Task: estimate the r2SCAN+rVV10 result for TaRu₂Te₆ (C2/m, #12).
Answer: field gradient Vzz (Ru) 4.72 ×10²¹ V/m², field gradient's asymmetry (Ru) 0.41, quadrupole coupling size (Ru) 52.5 MHz, highest NQR line (Ru) 15.3 MHz, field gradient Vzz (Ta) -18.5 ×10²¹ V/m² and field gradient's asymmetry (Ta) 0.37

Q: What does r²SCAN give for Zr2TaNbGe2 (Immm)?
A: The field gradient Vzz (Ge) is -1.70 ×10²¹ V/m², the field gradient's asymmetry (Ge) is 0.51, the quadrupole coupling size (Ge) is 8.05 MHz and the highest NQR line (Ge) is 1.31 MHz.

Q: What does r²SCAN give for CrCo3P4 (Pm)?
A: The field gradient Vzz (Cr) is 5.24 ×10²¹ V/m², the field gradient's asymmetry (Cr) is 0.63, the quadrupole coupling size (Cr) is 19.0 MHz and the highest NQR line (Cr) is 10.1 MHz.

Q: What does r²SCAN give for Ca₂YNi₆Zn₉ (P6/mmm, #191)?
A: The field gradient Vzz (Ca) is -1.51 ×10²¹ V/m², the field gradient's asymmetry (Ca) is 0.00, the quadrupole coupling size (Ca) is 1.49 MHz, the highest NQR line (Ca) is 0.319 MHz, the field gradient Vzz (Y) is 9.27 ×10²¹ V/m² and the field gradient's asymmetry (Y) is 0.00.

Q: What does r²SCAN give for YMgPt₄Si₂ (Amm2, #38)?
A: The field gradient Vzz (Y) is -4.07 ×10²¹ V/m², the field gradient's asymmetry (Y) is 0.56, the field gradient Vzz (Mg) is 0.70 ×10²¹ V/m², the field gradient's asymmetry (Mg) is 0.39, the quadrupole coupling size (Mg) is 3.36 MHz and the highest NQR line (Mg) is 0.981 MHz.

Task: estimate the r2SCAN+rVV10 result for Rb(O₂)F₂ (P1̄, #2).
Answer: field gradient Vzz (Rb) -3.28 ×10²¹ V/m², field gradient's asymmetry (Rb) 0.43, quadrupole coupling size (Rb) 10.6 MHz, highest NQR line (Rb) 5.45 MHz, field gradient Vzz (O) -13.4 ×10²¹ V/m² and field gradient's asymmetry (O) 0.61

Q: What does r2SCAN+rVV10 give for Rb₂PdI₂Br₄ (I4/mmm, #139)?
A: The field gradient Vzz (Rb) is 1.37 ×10²¹ V/m², the field gradient's asymmetry (Rb) is 0.00, the quadrupole coupling size (Rb) is 4.42 MHz, the highest NQR line (Rb) is 2.21 MHz, the field gradient Vzz (I) is 118 ×10²¹ V/m² and the field gradient's asymmetry (I) is 0.00.

Q: What does r²SCAN give for La₂Rh₃AuGa₄ (P4̄m2, #115)?
A: The field gradient Vzz (La) is 2.88 ×10²¹ V/m², the field gradient's asymmetry (La) is 0.07, the quadrupole coupling size (La) is 14.4 MHz and the highest NQR line (La) is 3.08 MHz.

Q: What does r²SCAN give for La₂Fe₂Sn₂C (C2/m, #12)?
A: The field gradient Vzz (Sn) is 16.8 ×10²¹ V/m², the field gradient's asymmetry (Sn) is 0.59, the field gradient Vzz (C) is -2.65 ×10²¹ V/m² and the field gradient's asymmetry (C) is 0.20.

Task: estimate the r2SCAN+rVV10 result for HgIn2ThBr6 (P1).
Answer: field gradient Vzz (Th) 6.94 ×10²¹ V/m², field gradient's asymmetry (Th) 0.66, quadrupole coupling size (Th) 522 MHz and highest NQR line (Th) 146 MHz

Q: What does r2SCAN+rVV10 give for BaAg₂Sb₂ (P4/nmm, #129)?
A: The field gradient Vzz (Ba) is 2.77 ×10²¹ V/m², the field gradient's asymmetry (Ba) is 0.00, the quadrupole coupling size (Ba) is 15.8 MHz and the highest NQR line (Ba) is 7.91 MHz.

Task: estimate the r2SCAN+rVV10 result for LiOH·H₂O (C2/m, #12).
Answer: field gradient Vzz (Li) 0.069 ×10²¹ V/m², field gradient's asymmetry (Li) 0.70, quadrupole coupling size (Li) 0.067 MHz and highest NQR line (Li) 0.036 MHz